Computed values

Calculations on Cs3Mn2GeCl9 (R3m) with r2SCAN+rVV10 yield a density of 3.54 g/cm³, an energy above competing phases of 18 meV/atom and a cohesive energy of 3.54 eV/atom.
Calculations on rock-salt ScAs (Fm-3m) with GGA-PBEsol yield a density of 5.03 g/cm³ and a states at Fermi level of 0.14 per eV per atom.
With r²SCAN, we obtain for Hg2O (P21/m) (temperature: 600, doping: 20) a two-signed Seebeck coefficient at 600 K of 145 μV/K.
With r2SCAN+rVV10, we obtain for AcN (Fm-3m) a density of 9.54 g/cm³, an energy above competing phases of -165 meV/atom and a cohesive energy of 5.67 eV/atom.
Calculations on CsBa2Ta3O10 (P4/mmm) with r²SCAN yield a density-of-states mass of the electrons of 0.86 mₑ, an electron mass in the lightest direction of 0.30 mₑ, an electrons' distance to the next band at their edge of 0.72 eV, a density-of-states mass of the holes of 3.62 mₑ, a hole mass in the lightest direction of 1.31 mₑ and a holes' distance to the next band at their edge of 0.00 eV.
Calculations on CdWN2 (P63/mmc) with r²SCAN yield a theoretical band gap of 0.00 eV.
With r²SCAN, we obtain for Ca(SCN)2 (Immm) a formation energy of -0.46 eV/atom.
Calculations on TiOCl (Pmmn) with rev-vdW-DF2 yield a density of 3.40 g/cm³, an energy above competing phases of 16 meV/atom and a states at Fermi level of 0.56 per eV per atom. As measured, TiOCl (Pmmn) has a density of 3.14 g/cm³ (orthorhombic).
With r2SCAN+D4, we obtain for CsCl-type NH4Cl (P-43m) a magnetic moment of 0.00 μB/atom.
With GGA-PBEsol, we obtain for MgZnGa (Imm2) (wavelength: 300, thickness: 10) a least plasma energy over polarisations of 8.33 eV, a ratio of the second-greatest to the greatest of the three principal plasma energies of 0.95, a reflectance at 300 nm of 89 %, a plasmonic quality −ε1/ε2 at 300 nm of 4.70, a lightness L* of 95 and a redness a* of -1.
With r2SCAN+rVV10, for the best-conducting or the mean polarisation, we obtain for CoSeBr (Pmmn) an energy of the lowest plasmon for the best-conducting or the mean polarisation of 22.09 eV.
With r²SCAN, we obtain for Lu3Pd3Bi2As (P-62m) a density of 11.60 g/cm³, an energy above competing phases of 218 meV/atom, a cohesive energy of 4.48 eV/atom and a states at Fermi level of 0.15 per eV per atom.